We ran PBE0-D3(BJ)//ωB97X-D3(BJ) on the SbCl2⁺ + NiPr2 + 2e⁻ channel in electron ionization of gas-phase SbCl2(NiPr2) (remark: not checked against measurements) and found that its Eth (thermochemical, 0 K) is 10.64 eV.
When the bimolecular gas-phase exchange MoF6 + In(CH3)3 → Mo(CH3)F5 + In(CH3)2F is calculated with transition-state theory with Eckart tunneling on ωB97M-V//ωB97X-D3(BJ) (ωB97X-V for some structures) (remark: not checked against measurements; the pair may be trapped as a complex), the log10 P_rxn (per collision, T = 100 °C, high-pressure limit) is -10.9, the log10 P_rxn (per collision, T = 200 °C, high-pressure limit) is -9.9, the log10 P_rxn (per collision, T = 300 °C, high-pressure limit) is -9.2 and the log10 P_rxn (per collision, T = 400 °C, high-pressure limit) is -8.7.